SiTe in Cmc21, orthorhombic was studied in vdW-DF3-opt2, where its density equals 4.63 g/cm³ and its energy above competing phases equals 39 meV/atom. Within r2SCAN, zinc-blende BeS in F-43m, cubic is found to have a density of 2.36 g/cm³, an energy above competing phases of -1222 meV/atom and a cohesive energy of 4.60 eV/atom. In the lab, it shows a density of 2.36 g/cm³ (cubic, 298 K) and a cohesive energy of 200.8 kcal/mol, or 4.354 eV per atom (zincblende). Within r2SCAN, Ag2Ti in P4/nmm, tetragonal is found to have a density of 8.48 g/cm³, an energy above competing phases of 11 meV/atom, a cohesive energy of 3.50 eV/atom and a states at Fermi level of 0.53 per eV per atom. Within r2SCAN, SnMgBi2O6 in P21/c, monoclinic is found to have a density of 8.55 g/cm³, an energy above competing phases of 41 meV/atom and a cohesive energy of 4.43 eV/atom. Within r2SCAN, In11Ni15La2 in Cm, monoclinic is found to have a density of 8.83 g/cm³, an energy above competing phases of 30 meV/atom, a cohesive energy of 3.96 eV/atom and a states at Fermi level of 0.67 per eV per atom. Sc5Te2 in Cmcm, orthorhombic was studied in r²SCAN+rVV10, where its density equals 5.00 g/cm³, its energy above competing phases equals 43 meV/atom, its cohesive energy equals 4.50 eV/atom and its states at Fermi level equals 0.77 per eV per atom. Within r²SCANh, In31PbN32 in Pm-3m, cubic is found to have a density of 8.68 g/cm³ and an energy above competing phases of 211 meV/atom. Within r2SCAN, Bi2TmO4I in P4/mmm, tetragonal is found to have a density of 8.87 g/cm³ and an energy above competing phases of -38 meV/atom.